DFT results

We ran DFT-r2SCAN on gallium-doped 4H-SiC (P6_3mc) with [Ga_Si] = 7.6×10²⁰ cm⁻³ (1.56% of that sublattice) (periodic neutral impurity centers of 3m symmetry, hexagonal site with a first shell of 4 C, pristine r2SCAN lattice vectors, non-SOC calculation) (remark: the same calculation in HSE06 missed its lab check; another form is close in energy, and other methods may prefer it) and found that its hole optical effective mass is 1.18 mₑ and its intraband plasma frequency is 0.939 eV.
We ran r2SCAN on r2SCAN+rVV10 geometries on vanadium-doped 2H-MoS2 (P63/mmc) at a doping level of 7.7×10²⁰ atoms/cm³ (4.17% Mo-site substitution) (bulk layered host at its undoped r2SCAN+rVV10 lattice constants, regularly spaced neutral dopants, without spin-orbit effects) (remark: the same calculation in HSE06 missed its lab check) and found that its hole optical effective mass is 0.900 mₑ and its intraband plasma frequency is 1.09 eV.
When 2H-MoSe2 (P63/mmc) with As on 2.08% of the Se sites (6.7×10²⁰ cm⁻³) (bulk layered crystal, periodic array of neutral dopants, at the undoped r2SCAN+rVV10 lattice, no spin-orbit coupling) is calculated with HSE06 on r2SCAN+rVV10 geometries (remark: this method missed its lab check; the sampled k-points may miss some valleys), the hole optical effective mass is 0.912 mₑ and the intraband plasma frequency is 1.01 eV.
We ran DFT-r2SCAN on gallium-doped 4H-SiC (P6_3mc) with [Ga_Si] = 3.8×10²⁰ cm⁻³ (0.781% of that sublattice) (periodic neutral impurity centers of 3m symmetry, hexagonal site with a first shell of 4 C, pristine r2SCAN lattice vectors, non-SOC calculation) (remark: the same calculation in HSE06 missed its lab check; another form is close in energy, and other methods may prefer it; the mass is rough, as the band is strongly mixed) and found that its hole optical effective mass is 1.22 mₑ and its intraband plasma frequency is 0.654 eV.
When hexagonal WSe2 (2H, P63/mmc) with 12.5% Ta occupancy of the W site (2.0×10²¹ Ta atoms/cm³) (bulk layered host at its undoped r2SCAN+rVV10 lattice constants, regularly spaced neutral dopants, without spin-orbit effects) is calculated with r2SCAN on r2SCAN+rVV10 geometries (remark: the same calculation in HSE06 missed its lab check; the sampled k-points may miss some valleys), the hole optical effective mass is 0.925 mₑ and the intraband plasma frequency is 1.73 eV.
When Si (Fd-3m) doped with 1.56 at.% substitutional In (7.7×10²⁰ cm⁻³) (neutral dopants in a periodic supercell, undoped r2SCAN lattice parameters, without SOC) is calculated with TASK on r2SCAN geometries (remark: the same calculation in HSE06 missed its lab check), the hole optical effective mass is 0.346 mₑ and the intraband plasma frequency is 1.76 eV.
We ran HSE06 on r2SCAN geometries on SiGe (F-43m) with Tl on 6.25% of the Si sites (1.5×10²¹ cm⁻³) (ordered alloy, periodic array of neutral dopants, at the undoped r2SCAN lattice, no spin-orbit coupling) (remark: this method missed its lab check; the mass is rough, as the band is strongly mixed) and found that its hole optical effective mass is 0.355 mₑ and its intraband plasma frequency is 2.39 eV.
We ran r2SCAN on r2SCAN+rVV10 geometries on vanadium-doped 2H-MoSe2 (P63/mmc) at a doping level of 3.2×10²⁰ atoms/cm³ (2% Mo-site substitution) (bulk layered host at its undoped r2SCAN+rVV10 lattice constants, regularly spaced neutral dopants, without spin-orbit effects) (remark: the same calculation in HSE06 missed its lab check) and found that its hole optical effective mass is 1.01 mₑ and its intraband plasma frequency is 0.665 eV.